When a two-dimensional crystal of Ag2RhBr6 (space group P-31m, #162) (number of layers: 1) is calculated with r2SCAN+rVV10 (remark: doubtful: it includes the strain energy of another functional's geometry), the ΔE_f is -0.58 eV atom⁻¹.

We ran mBEEF on LiCaSn (space group P-6m2, #187) (remark: doubtful: it includes the strain energy of another functional's geometry) and found that its ΔE_f is -0.59 eV atom⁻¹.

We ran MACE-MPA-0 (machine-learned potential) on KYSiSe3S (space group P21, #4) and found that its ΔE_f is -1.29 eV atom⁻¹.

We ran optPBE-vdW on HfTiGa4Al6 (space group I-42m) (remark: doubtful: it includes the strain energy of another functional's geometry) and found that its ΔE_f is -0.21 eV atom⁻¹.

When Y2CoSi2 (space group C2/m) is calculated with SevenNet-0 (machine-learned potential), the ΔE_f is -0.80 eV atom⁻¹.

When Ba2Ta15O32 (space group R-3, #148) is calculated with DFT (LDA) (remark: doubtful: it includes the strain energy of another functional's geometry), the ΔE_f is -3.14 eV atom⁻¹.

We ran DFT (LDA) on Ca4Ir4RuAu3 (space group P2/m, #10) (remark: doubtful: it includes the strain energy of another functional's geometry) and found that its ΔE_f is -0.44 eV atom⁻¹.

We ran DFT (LDA) on In2Ga5Sb7 (space group Cm) and found that its ΔE_f is -0.13 eV atom⁻¹.

We ran DFT-PBEsol on Hf2Co3Al (space group P63/mmc, #194) and found that its ΔE_f is -0.51 eV atom⁻¹.

When Sr2ScAgTe4 (space group P2/m) is calculated with WC (remark: doubtful: it includes the strain energy of another functional's geometry), the ΔE_f is -1.15 eV atom⁻¹.

When a two-dimensional crystal of TiGeTe6 (space group C2/m, #12) (number of layers: 1) is calculated with PET-OMat-S+D3(BJ) (machine-learned potential), the ΔE_f is -0.19 eV atom⁻¹.

We ran rVV10 on a sheet of Sb4STe5 (space group Cm) (1 layer) and found that its ΔE_f is -0.06 eV atom⁻¹.